Q: What does BEEF-vdW give for a (110)-oriented Mg₅Pd₄Sn surface in P4/mmm, #123 (6.6 Å thick film)?
A: The work function Φ is 4.21 eV.

Q: What does TM give for the (101) surface of CsRh2As2 in I4/mmm (7.7 Å film)?
A: The work function Φ is 3.81 eV.

Q: What does DFT-PBEsol give for a (001)-oriented Nb₂Mo surface in I4/mmm, #139 (9.7 Å thick film)?
A: The work function Φ is 3.86 eV.

Task: estimate the MS-B86bl result for a (11-20)-oriented MnPtGe surface in P-6m2, #187 (4.2 Å thick film).
Answer: work function Φ 4.43 eV

Task: estimate the DFT-r2SCAN result for a (10-10)-oriented Au₂Cu surface in P-62m, #189 (6.5 Å thick film).
Answer: work function Φ 5.03 eV

Task: estimate the DFT-r2SCAN result for the (001) surface of IrCo8 in I4/mmm (3.5 Å film).
Answer: work function Φ 4.59 eV

Q: What does DFT-PBEsol give for the (001) surface of MgPd2 in Pnma (4.1 Å film)?
A: The work function Φ is 4.05 eV.

Task: estimate the sX-LDA result for the neutral In vacancy (site 3 of 3) in a sheet of ordered In₀.₈₇₅Ga₀.₁₂₅Se (32-atom supercell) (remark: doubtful).
Answer: work function Φ 6.18 eV

Task: estimate the DFT-PBEsol result for a (110)-oriented Fe₂Ir₃Zn surface in P4/mmm, #123 (7.6 Å thick film).
Answer: work function Φ 5.10 eV

Task: estimate the HSEsol+SOC result for a (110)-oriented LaRhP surface in I4₁md, #109 (4.3 Å thick film).
Answer: work function Φ 2.96 eV

Task: estimate the DFT-HSE06 result for a (10-10)-oriented GdCuCd surface in P-62m, #189 (19.2 Å thick film).
Answer: work function Φ 3.14 eV

Task: estimate the DFT-PBEsol result for a (110)-oriented PtPdCu₂ surface in Fm-3m, #225 (6.3 Å thick film).
Answer: work function Φ 5.34 eV

Q: What does DFT-r2SCAN give for a (11-20)-oriented Co₄PtNi₃ surface in R3m, #160 (5.1 Å thick film)?
A: The work function Φ is 4.56 eV.

Task: estimate the DFT-PBEsol result for the (100) surface of BaRu2BP in I4mm (6.0 Å film).
Answer: work function Φ 3.77 eV

Q: What does DFT-r2SCAN give for a (10-10)-oriented Ti₃Cu₄Si₂ surface in P-62m, #189 (5.2 Å thick film)?
A: The work function Φ is 3.71 eV.

Q: What does DFT-PBEsol give for a (11-20)-oriented Co₃Al surface in P-6m2, #187 (5.1 Å thick film)?
A: The work function Φ is 4.36 eV.